{"compound": "Sr4Fe3CrO8", "space_group": "I4/mmm", "method": "HSE06", "E_g^HSE06 [eV]": 0.93}
{"compound": "Mn2FeO6", "space_group": "P2", "method": "HSE06", "E_g^HSE06 [eV]": 1.79}